Calculated properties

DFT-r2SCAN run on ordered Sc0.4In0.4Al0.2N (space group #160), cell parameters taken from Sc2Ga2AlN5 finished: lowest optical phonon at the zone centre (negative if imaginary) = 111.0 cm⁻¹, mean electronic relative permittivity = 7.162, long-wavelength refractive index (mean over directions) = 2.676, birefringence (extraordinary less ordinary index) = -0.060
SevenNet-0 (machine-learned potential) run on YIrInGa4 (space group P4/mmm) finished: lowest optical phonon at the zone centre (negative if imaginary) = 59.19 cm⁻¹
PET-MAD-S 1.6 (machine-learned potential) run on CsAg5Bi2 (space group #156) finished: lowest optical phonon at the zone centre (negative if imaginary) = 13.56 cm⁻¹
PET-MAD-S 1.6 (machine-learned potential) run on TaNb2Au6 (space group #166) finished: lowest optical phonon at the zone centre (negative if imaginary) = 43.49 cm⁻¹
DFT-r2SCAN run on CdInNO (space group #26), cell parameters taken from ZnInNO finished: lowest optical phonon at the zone centre (negative if imaginary) = 23.22 cm⁻¹
rVV10 run on TiPtS2Se2 (space group #164) finished: lowest optical phonon at the zone centre (negative if imaginary) = 33.62 cm⁻¹
DFT-r2SCAN run on titanium nitride (TiN) (space group #187) finished: lowest optical phonon at the zone centre (negative if imaginary) = 477.0 cm⁻¹
DFT-r2SCAN run on MoSbAs (space group #36) finished: lowest optical phonon at the zone centre (negative if imaginary) = 106.6 cm⁻¹
GFN1-xTB (tight binding) run on NiSi2 (space group Fm-3m), +2.25% biaxial strain in the (110) plane finished: lowest optical phonon at the zone centre (negative if imaginary) = 147.3 cm⁻¹
DFT-HSE06 run on Ca4Zr3O10 (space group I4/mmm) finished: lowest optical phonon at the zone centre (negative if imaginary) = -161.8 cm⁻¹
PET-OMat-S (machine-learned potential) run on BeZnS2 (space group #115) finished: lowest optical phonon at the zone centre (negative if imaginary) = 144.4 cm⁻¹
DFT-r2SCAN run on SnGe2 (space group #58) finished: lowest optical phonon at the zone centre (negative if imaginary) = 20.66 cm⁻¹
DFT-r2SCAN run on ordered Mg0.5Zn0.5S0.5Se0.5 (space group #160), P = 1.5 GPa finished: lowest optical phonon at the zone centre (negative if imaginary) = 40.50 cm⁻¹, mean electronic relative permittivity = 4.919, long-wavelength refractive index (mean over directions) = 2.218, birefringence (extraordinary less ordinary index) = -0.041
GFN1-xTB (tight binding) run on In7NP6 (space group #119) finished: lowest optical phonon at the zone centre (negative if imaginary) = 35.89 cm⁻¹
MACE-MPA-0 (machine-learned potential) run on In2Al4N3As3 (space group #156) finished: lowest optical phonon at the zone centre (negative if imaginary) = 36.10 cm⁻¹
DFT-PBEsol run on Hf3ZrCN3 (space group I4mm) finished: lowest optical phonon at the zone centre (negative if imaginary) = 114.6 cm⁻¹, resistivity from phonons at 300 K (in the basal plane) = 10.69 μΩ cm, resistivity from phonons at 300 K (along c) = 20.17 μΩ cm, electron-phonon coupling constant λ = 0.539, electrons' mean free path at 300 K = 8.006 nm
DFT-HSE06 run on CaBi2HfO6 (space group R3), -2.4% biaxial strain in the (0001) plane finished: lowest optical phonon at the zone centre (negative if imaginary) = 75.37 cm⁻¹
DFT-r2SCAN run on AlAu3 (space group Pm-3m) finished: lowest optical phonon at the zone centre (negative if imaginary) = 38.72 cm⁻¹
PET-OMat-S (machine-learned potential) run on KNaLiP (space group #160) finished: lowest optical phonon at the zone centre (negative if imaginary) = 92.02 cm⁻¹, mean lattice thermal conductivity at 300 K = 1.173 W/(m K), lattice thermal conductivity across the c axis at 300 K = 1.417 W/(m K), lattice thermal conductivity along the c axis at 300 K = 0.685 W/(m K), mean lattice thermal conductivity at 300 K with a single isotope of each element = 1.174 W/(m K)
DFT-HSE06 run on V5Mo2 (space group #139), cell parameters taken from Ta5Mo2 finished: lowest optical phonon at the zone centre (negative if imaginary) = -130.3 cm⁻¹
DFT-PBEsol run on Cs2Ac2SeS3 (space group Pm), +1.6% uniaxial strain along [100], other dimensions held finished: lowest optical phonon at the zone centre (negative if imaginary) = 40.11 cm⁻¹, mean electronic relative permittivity = 4.721, long-wavelength refractive index (mean over directions) = 2.173
MACE-MPA-0 (machine-learned potential) run on Al6Si5 (space group R-3c), on the lattice of Al6Ge5 finished: lowest optical phonon at the zone centre (negative if imaginary) = 66.93 cm⁻¹
EAM (force field) run on Ni5Al (space group #65) finished: lowest optical phonon at the zone centre (negative if imaginary) = 165.0 cm⁻¹
DFT-r2SCAN run on Ga2BP3 (space group #36) finished: lowest optical phonon at the zone centre (negative if imaginary) = 103.3 cm⁻¹, mean electronic relative permittivity = 9.735, long-wavelength refractive index (mean over directions) = 3.120
SevenNet-l3i5 (machine-learned potential) run on KCsO (space group P4/nmm) finished: lowest optical phonon at the zone centre (negative if imaginary) = -61.51 cm⁻¹
optPBE-vdW run on lithium hydrosulfide (LiHS) (space group #40), cell parameters taken from LiHSe finished: lowest optical phonon at the zone centre (negative if imaginary) = 123.4 cm⁻¹
PET-MAD-S 1.6 (machine-learned potential) run on MgAg2SiSe4 (space group #121), uniaxial ε_[001] = +3%, ε⊥ = 0 finished: lowest optical phonon at the zone centre (negative if imaginary) = 47.33 cm⁻¹
DFT-r2SCAN run on Zn5NiO6 (space group #12), [100]–[010] shear strain: +4.5% finished: lowest optical phonon at the zone centre (negative if imaginary) = 132.8 cm⁻¹
DFT-r2SCAN run on V2SiMoC4 (space group #156), under biaxial strain of -1% in the (0001) plane finished: lowest optical phonon at the zone centre (negative if imaginary) = 79.14 cm⁻¹
DFT-r2SCAN run on NiSbO2 (space group #20), uniaxial [100] strain of +2% finished: lowest optical phonon at the zone centre (negative if imaginary) = 54.05 cm⁻¹
DFT-r2SCAN run on ordered InGaS2.5Se0.5 (space group #5), uniaxial ε_[100] = -4.5%, ε⊥ = 0 finished: lowest optical phonon at the zone centre (negative if imaginary) = 60.18 cm⁻¹
DFT (LDA) run on LiYPdSi (space group #216) finished: lowest optical phonon at the zone centre (negative if imaginary) = 165.6 cm⁻¹